{"compound": "CH3CH2OH* on Ru(0001) at an EtCp precoverage of 1.9 nm⁻²", "system": "1.59 nm² surface supercell", "method": "RPBE//rev-vdW-DF2", "remark": "the same calculation in rev-vdW-DF2 missed its lab check on clean surfaces; the clean surface's cell may differ in width; it binds differently on the clean surface", "ΔE_ads relative to the clean surface (positive = weaker adsorption) [eV]": 0.62}
{"compound": "isolated neutral Tc–Te atom pair", "system": "lowest of the calculated electronic states", "method": "scalar-relativistic r2SCAN", "ΔE from the lowest to the next-lowest electronic configuration found at R = 0.45 Å [eV]": 0.63, "ΔE from the lowest to the next-lowest electronic configuration found at R = 0.6 Å [eV]": 0.72, "ΔE from the lowest to the next-lowest electronic configuration found at R = 0.7 Å [eV]": 0.20, "ΔE from the lowest to the next-lowest electronic configuration found at R = 0.8 Å [eV]": 0.62, "ΔE from the lowest to the next-lowest electronic configuration found at R = 1.2 Å [eV]": 0.29, "ΔE from the lowest to the next-lowest electronic configuration found at R = 1.3 Å [eV]": 0.01}
{"compound": "ruthenium aluminide", "space_group": "Pm-3m, no. 221", "system": "In on the Ru site", "method": "RPBE + defect scattering theory", "remark": "not checked against measurements", "residual resistivity per atomic percent in the dilute limit [μΩ cm per at.%]": 6.17}
{"compound": "gas-phase dissociative electron attachment e⁻ + Ga(OEt)2 → Ga(OEt) + OEt⁻", "method": "r2SCAN-D4//ωB97X-D3(BJ)", "remark": "not checked against measurements", "thermochemical threshold at 0 K [eV]": 0.06}
{"compound": "platinum", "space_group": "Fm-3m, no. 225", "system": "Si substituting for Pt at the unstable stacking fault for 1/6[11-2] slip on (111)", "method": "DFT-r2SCAN", "remark": "not checked against measurements", "E_seg at the site nearest the fault plane, negative for binding [eV]": -0.110, "Δγ per 1% of sites (dilute random solution estimate) [mJ/m²]": -9.4}
{"compound": "bcc Mo Σ5 (210)[001] symmetrical tilt grain boundary with C impurity", "system": "one solute per 0.89 nm² of boundary area", "method": "DFT-r2SCAN", "remark": "not checked against measurements", "E(solute at its most stable site on either fracture surface) − E(solute on an interstitial site in bulk Mo) [eV]": -2.52}
{"compound": "IGZO", "space_group": "P2/m, no. 10", "system": "Li on the Zn site complexed with N on the O site, Ga and Zn ordered in rows, charge +1, spin 1/2, on the O site with 2 Ga and 2 Zn at a mean 2.03 Å, about C1 symmetry, nucleus: Ga with 4 O at 1.87 to 2.06 Å and 1 N at 2.10 Å, 2.1 Å from the atom with the most spin", "method": "DFT-HSE06", "remark": "this charge is never the stable one; the isotropic part lacks core polarization", "isotropic hf interaction constant a of ⁶⁹Ga [MHz]": 4.02, "b(⁶⁹Ga) (axial hf term, A∥ = a + 2b) [MHz]": 7.90}
{"compound": "the bcc Mo(110) / 4 atomic planes of rock-salt TiN(001) / bcc Mo(110) junction", "system": "listed from the bottom up, matched at 7:5:7 surface cells, strained by up to 2.6%, each crystal's close-packed rows turned from the last one's by 9° then 9°", "method": "LAK + Landauer transport", "remark": "the same calculation in r2SCAN missed its lab check on sharp joins of pure metals; an idealized interface", "specific resistance [fΩ m²]": 1.78, "mean electron reflection probability [%]": 67.7, "area-normalized Landauer conductance [×10¹⁵ S/m²]": 0.3795}
{"compound": "(2×1) Ge(100) with one hydrogen atom chemisorbed on each atom of the surface dimers", "system": "etch step (*Ge)2(*GeH)GeH + HF(g) → (*Ge)(*GeH)GeHF + *GeH (HF breaking the Ge-Ge back bond), 1.28 nm² supercell", "method": "r2SCAN+rVV10", "remark": "not checked against measurements", "E_ads = E(surface + reactant) − E(surface) − E(reactant) [eV]": -0.24, "reaction energy from separated reactants to product [eV]": 0.36}
{"compound": "a-Si3N4 slab terminated by NH2 (4.3 nm⁻²) and NH (4.3 nm⁻²)", "system": "reaction N-H* + WOCl4 → N-WCl4(OH)*, supercell area 1.16 nm², p_gas = 10 Pa", "method": "transition-state theory on HSE06-D3(BJ)//r2SCAN+rVV10", "remark": "r2SCAN+rVV10 missed its lab check on sticking probabilities; includes a surface proton's move; its edge-sharing tetrahedra may be unusually reactive; one patch of a glass that a learned potential made; other bonds change too; the slab has a lower form", "common logarithm of the forward reaction rate coefficient (per second, from the adsorbed state) at 250 °C": 0.9}
{"compound": "the aqueous cleavage of the Si-O bond of Si(OH)3-OSn(OH)3 (a cluster model of a silicate of Sn) by water (helped by H3PO4)", "system": "3 further explicit waters, etchant at 1 mol/L, associative path", "method": "ωB97M-V/SMD//B3LYP-D4", "remark": "this method missed its lab check; includes the metal's uptake of water; the metal may hold too few waters; forms with a further bridge, which can be much lower, were left out", "reactant complex (RC) electronic energy relative to infinitely separated reactants [kJ/mol]": -128.2, "electronic energy of transition state 1 (silicon–oxygen bond formation) referenced to the infinitely separated reactants [kJ/mol]": -79.4, "electronic energy of adduct IM1 with respect to the separated reactants [kJ/mol]": -82.0, "electronic energy ΔE of the second TS (transfer of H) measured from the separated reactants [kJ/mol]": -69.3, "electronic energy of the second intermediate (adduct) relative to the isolated reactants [kJ/mol]": -77.1, "electronic energy of the third transition state (hydrogen transfer) with respect to the separated reactants [kJ/mol]": -69.3}
{"compound": "gaseous Ti(OMe)4(PH3)", "method": "PBE0-D3(BJ)", "electric dipole moment [D]": 0.71, "HOMO energy, E_HOMO [eV]": -7.62, "theoretical HOMO–LUMO gap [eV]": 7.01, "E_ZPVE [kJ/mol]": 502.8, "S°(298 K) [J/(mol K)]": 623, "harmonic wavenumber of the strongest infrared band [cm^-1]": 1191}